Calculated properties

## bare Mo(110) surface relative to amorphous SiO2 with 4.1 OH nm⁻², initial uptake of trimethylindium after the inhibitor (dimethylamino)trimethylsilane (100 Pa; a full layer wherever it stays), partial pressure of the precursor: 10 Pa
transition-state theory on r2SCAN+rVV10 (no better than guessing on published processes) results
remark: this method missed its lab check on sticking probabilities; first steps on ideal surfaces, not a film's selectivity; one patch of a glass that a learned potential made; the slab has a lower form; this approach missed its lab check on selectivity; uptake on Mo(110) is rough; uptake on SiO2 may be too high
log10 of the ratio of the uptake rate on Mo(110) to that on SiO2 at 150 °C: 7.0
log10 of the ratio of the uptake rate on Mo(110) to that on SiO2 at 250 °C: 6.0